MACE-MPA-0 (machine-learned potential) run on LaSc3P4 (Cmmm, #65) finished: formation energy = -1.45 eV per atom
DFT (PBEsol) run on MgCdTeSe (P4mm, #99), 4 + 4 superlattice finished: formation energy = -0.67 eV per atom
r2SCAN meta-GGA run on MoWB2O8 (P-4, #81), 2 + 2 superlattice finished: formation energy = -2.06 eV per atom
MACE-MPA-0 (machine-learned potential) run on MnRhZn2 (P4/mmm, #123) finished: formation energy = -0.24 eV per atom
DFT-LDA run on Fe2CoNi (Pmmm, #47) (remark: doubtful) finished: formation energy = 0.00 eV per atom
rMS-RPBEl run on Au4In4BiSb (P-3m1), 2 + 2 superlattice (remark: doubtful: it includes the strain energy of another functional's geometry) finished: formation energy = -0.15 eV per atom
PET-OMat-S (machine-learned potential) run on FeNiZn4Ag2 (P4/mmm, #123) finished: formation energy = 0.00 eV per atom
r2SCAN meta-GGA run on Hg4SrBiAs (R-3m), 2 + 2 superlattice finished: formation energy = -0.21 eV per atom
LAK run on HfSn2 (Cmcm) (remark: doubtful: it includes the strain energy of another functional's geometry) finished: formation energy = 0.00 eV per atom
DFT (PBEsol) run on Cd2ZnHgS4 (Pm, #6), 1 + 1 superlattice finished: formation energy = -0.54 eV per atom
WC run on Sc2CoNiZn2 (Pmma, #51), 1 + 1 superlattice (remark: doubtful: it includes the strain energy of another functional's geometry) finished: formation energy = -0.42 eV per atom
r2SCAN meta-GGA run on HfNbMn2 (P4/mmm, #123) finished: formation energy = -0.01 eV per atom
r2SCAN meta-GGA run on Ba2Mg2BiSbH2 (P21/m), 2 + 2 superlattice finished: formation energy = -0.83 eV per atom
DFT (PBEsol) run on Ta5VPd2 (P-4m2, #115) finished: formation energy = -0.15 eV per atom
DFT-LDA run on CdY3Al2 (P4/mmm, #123) (remark: doubtful: it includes the strain energy of another functional's geometry) finished: formation energy = -0.44 eV per atom
HSE06 hybrid DFT run on Cu2AlInBr8 (C2, #5), 2 + 2 superlattice finished: formation energy = -0.98 eV per atom